{"compound": "cubic TiNiRhGa", "space_group": "F-43m, cubic", "method": "r2SCAN", "absorptance averaged over the solar spectrum in the opaque limit [%]": 48, "daylight transmittance of a 10 nm film [%]": 25, "mean interband ε″ (800–2500 nm)": 44}
{"compound": "orthorhombic CuNbS3", "space_group": "Cmcm, orthorhombic", "method": "r2SCAN", "absorptance averaged over the solar spectrum in the opaque limit [%]": 58, "daylight transmittance of a 10 nm film [%]": 28, "width of the photon-energy range with hyperbolic dispersion [eV]": 0.00, "mean interband ε″ (800–2500 nm)": 6.8}
{"compound": "orthorhombic AgRhSnS3", "space_group": "Cmcm, orthorhombic", "method": "r2SCAN", "absorptance averaged over the solar spectrum in the opaque limit [%]": 62, "daylight transmittance of a 10 nm film [%]": 37, "width of the photon-energy range with hyperbolic dispersion [eV]": 0.00, "mean interband ε″ (800–2500 nm)": 8.0}
{"compound": "telluronevskite (Bi3TeSe2)", "space_group": "P-3m1", "method": "r2SCAN+rVV10", "absorptance averaged over the solar spectrum in the opaque limit [%]": 45, "daylight transmittance of a 10 nm film [%]": 11, "width of the photon-energy range with hyperbolic dispersion [eV]": 0.00, "mean interband ε″ (800–2500 nm)": 18}
{"compound": "hexagonal YAgGe", "space_group": "P-62m, hexagonal", "method": "r2SCAN", "absorptance averaged over the solar spectrum in the opaque limit [%]": 51, "daylight transmittance of a 10 nm film [%]": 24, "width of the photon-energy range with hyperbolic dispersion [eV]": 0.00, "mean interband ε″ (800–2500 nm)": 18}
{"compound": "tetragonal MnRh2O6", "space_group": "P42/mnm, tetragonal", "method": "r2SCAN+U", "absorptance averaged over the solar spectrum in the opaque limit [%]": 65, "daylight transmittance of a 10 nm film [%]": 45, "width of the photon-energy range with hyperbolic dispersion [eV]": 0.00, "mean interband ε″ (800–2500 nm)": 12}
{"compound": "cubic YCu6O8", "space_group": "Fm-3m, cubic", "method": "r2SCAN", "absorptance averaged over the solar spectrum in the opaque limit [%]": 74, "daylight transmittance of a 10 nm film [%]": 67, "mean interband ε″ (800–2500 nm)": 8.1}
{"compound": "hexagonal PrAuSn", "space_group": "P63mc, hexagonal", "method": "r2SCAN", "absorptance averaged over the solar spectrum in the opaque limit [%]": 46, "daylight transmittance of a 10 nm film [%]": 18, "width of the photon-energy range with hyperbolic dispersion [eV]": 0.00, "mean interband ε″ (800–2500 nm)": 17}
{"compound": "tetragonal LaAlSn", "space_group": "I41md, tetragonal", "method": "r2SCAN", "absorptance averaged over the solar spectrum in the opaque limit [%]": 47, "daylight transmittance of a 10 nm film [%]": 31, "width of the photon-energy range with hyperbolic dispersion [eV]": 0.00, "mean interband ε″ (800–2500 nm)": 37}
{"compound": "tetragonal Ca2Lu2Sn2O", "space_group": "I4/mmm, tetragonal", "method": "r2SCAN", "absorptance averaged over the solar spectrum in the opaque limit [%]": 59, "daylight transmittance of a 10 nm film [%]": 32, "width of the photon-energy range with hyperbolic dispersion [eV]": 0.00, "mean interband ε″ (800–2500 nm)": 12}
{"compound": "tetragonal Sr2LaInO", "space_group": "P4/mmm, tetragonal", "method": "r2SCAN+rVV10", "absorptance averaged over the solar spectrum in the opaque limit [%]": 54, "daylight transmittance of a 10 nm film [%]": 35, "width of the photon-energy range with hyperbolic dispersion [eV]": 0.00, "mean interband ε″ (800–2500 nm)": 18}
{"compound": "Pb3SnSe4", "space_group": "P4/mmm", "method": "r2SCAN+rVV10", "absorptance averaged over the solar spectrum in the opaque limit [%]": 49, "daylight transmittance of a 10 nm film [%]": 15, "width of the photon-energy range with hyperbolic dispersion [eV]": 0.00, "mean interband ε″ (800–2500 nm)": 5.8}
{"compound": "Ca2LaSnN", "space_group": "P4/mmm", "method": "r2SCAN", "absorptance averaged over the solar spectrum in the opaque limit [%]": 63, "daylight transmittance of a 10 nm film [%]": 40, "width of the photon-energy range with hyperbolic dispersion [eV]": 0.00, "mean interband ε″ (800–2500 nm)": 9.2}
{"compound": "half-Heusler HoPtBi", "method": "r2SCAN", "absorptance averaged over the solar spectrum in the opaque limit [%]": 54, "daylight transmittance of a 10 nm film [%]": 21, "mean interband ε″ (800–2500 nm)": 11}
{"compound": "orthorhombic TiPdGe", "space_group": "Pnma, orthorhombic", "method": "r2SCAN", "absorptance averaged over the solar spectrum in the opaque limit [%]": 43, "daylight transmittance of a 10 nm film [%]": 21, "width of the photon-energy range with hyperbolic dispersion [eV]": 0.00, "mean interband ε″ (800–2500 nm)": 41}
{"compound": "cubic ThCuIn", "space_group": "F-43m, cubic", "method": "r2SCAN", "absorptance averaged over the solar spectrum in the opaque limit [%]": 49, "daylight transmittance of a 10 nm film [%]": 24, "mean interband ε″ (800–2500 nm)": 26}
{"compound": "CsZnSbTe3", "space_group": "Cmcm", "method": "r2SCAN+rVV10", "absorptance averaged over the solar spectrum in the opaque limit [%]": 60, "daylight transmittance of a 10 nm film [%]": 35, "width of the photon-energy range with hyperbolic dispersion [eV]": 0.00, "mean interband ε″ (800–2500 nm)": 8.0}
{"compound": "orthorhombic Tl4SeS2", "space_group": "Cmcm, orthorhombic", "method": "r2SCAN+rVV10", "absorptance averaged over the solar spectrum in the opaque limit [%]": 67, "daylight transmittance of a 10 nm film [%]": 46, "width of the photon-energy range with hyperbolic dispersion [eV]": 0.00, "mean interband ε″ (800–2500 nm)": 6.5}
{"compound": "tetragonal MgFeP", "space_group": "P4/nmm, tetragonal", "method": "r2SCAN", "absorptance averaged over the solar spectrum in the opaque limit [%]": 58, "daylight transmittance of a 10 nm film [%]": 28, "width of the photon-energy range with hyperbolic dispersion [eV]": 0.00, "mean interband ε″ (800–2500 nm)": 7.6}
{"compound": "laitakarite (Bi4Se2S)", "method": "r2SCAN+rVV10", "absorptance averaged over the solar spectrum in the opaque limit [%]": 51, "daylight transmittance of a 10 nm film [%]": 22, "width of the photon-energy range with hyperbolic dispersion [eV]": 0.00, "mean interband ε″ (800–2500 nm)": 19}
{"compound": "orthorhombic AuInZrTe3", "space_group": "Cmcm, orthorhombic", "method": "r2SCAN+rVV10", "absorptance averaged over the solar spectrum in the opaque limit [%]": 52, "daylight transmittance of a 10 nm film [%]": 23, "width of the photon-energy range with hyperbolic dispersion [eV]": 0.00, "mean interband ε″ (800–2500 nm)": 14}
{"compound": "tetragonal La4ScSb5", "space_group": "I4/mmm, tetragonal", "method": "r2SCAN+rVV10", "absorptance averaged over the solar spectrum in the opaque limit [%]": 60, "daylight transmittance of a 10 nm film [%]": 36, "width of the photon-energy range with hyperbolic dispersion [eV]": 0.00, "mean interband ε″ (800–2500 nm)": 12}
{"compound": "LaAuBi", "space_group": "P63/mmc", "method": "r2SCAN+rVV10", "absorptance averaged over the solar spectrum in the opaque limit [%]": 49, "daylight transmittance of a 10 nm film [%]": 21, "width of the photon-energy range with hyperbolic dispersion [eV]": 0.00, "mean interband ε″ (800–2500 nm)": 19}
{"compound": "hexagonal LaPdAs", "space_group": "P63/mmc, hexagonal", "method": "r2SCAN", "absorptance averaged over the solar spectrum in the opaque limit [%]": 54, "daylight transmittance of a 10 nm film [%]": 27, "width of the photon-energy range with hyperbolic dispersion [eV]": 0.00, "mean interband ε″ (800–2500 nm)": 5.2}
{"compound": "monoclinic Rb2Tl2Te2Se", "space_group": "C2/m, monoclinic", "method": "r2SCAN+rVV10", "absorptance averaged over the solar spectrum in the opaque limit [%]": 64, "daylight transmittance of a 10 nm film [%]": 68, "width of the photon-energy range with hyperbolic dispersion [eV]": 0.72, "mean interband ε″ (800–2500 nm)": 12}
{"compound": "cubic PdZr2S4", "space_group": "Fd-3m, cubic", "method": "r2SCAN", "absorptance averaged over the solar spectrum in the opaque limit [%]": 59, "daylight transmittance of a 10 nm film [%]": 38, "mean interband ε″ (800–2500 nm)": 13}
{"compound": "Ba3Zn2Sn3", "space_group": "Cmcm", "method": "r2SCAN", "absorptance averaged over the solar spectrum in the opaque limit [%]": 47, "daylight transmittance of a 10 nm film [%]": 18, "width of the photon-energy range with hyperbolic dispersion [eV]": 0.00, "mean interband ε″ (800–2500 nm)": 17}
{"compound": "CaGaP", "space_group": "Pnma", "method": "r2SCAN", "absorptance averaged over the solar spectrum in the opaque limit [%]": 61, "daylight transmittance of a 10 nm film [%]": 28, "width of the photon-energy range with hyperbolic dispersion [eV]": 0.00, "mean interband ε″ (800–2500 nm)": 7.7}
{"compound": "orthorhombic ZnGaSnSb3", "space_group": "Imm2, orthorhombic", "method": "r2SCAN+rVV10", "absorptance averaged over the solar spectrum in the opaque limit [%]": 57, "daylight transmittance of a 10 nm film [%]": 32, "width of the photon-energy range with hyperbolic dispersion [eV]": 0.00, "mean interband ε″ (800–2500 nm)": 6.6}
{"compound": "hexagonal VSe2", "space_group": "P63/mmc, hexagonal", "method": "r2SCAN+rVV10", "absorptance averaged over the solar spectrum in the opaque limit [%]": 59, "daylight transmittance of a 10 nm film [%]": 41, "width of the photon-energy range with hyperbolic dispersion [eV]": 0.00, "mean interband ε″ (800–2500 nm)": 11}
{"compound": "cubic Mg4Pt7Si6", "space_group": "Im-3m, cubic", "method": "r2SCAN", "absorptance averaged over the solar spectrum in the opaque limit [%]": 48, "daylight transmittance of a 10 nm film [%]": 18, "mean interband ε″ (800–2500 nm)": 15}
{"compound": "SrHfP2", "space_group": "R3m", "method": "r2SCAN", "absorptance averaged over the solar spectrum in the opaque limit [%]": 60, "daylight transmittance of a 10 nm film [%]": 44, "width of the photon-energy range with hyperbolic dispersion [eV]": 0.05, "mean interband ε″ (800–2500 nm)": 8.7}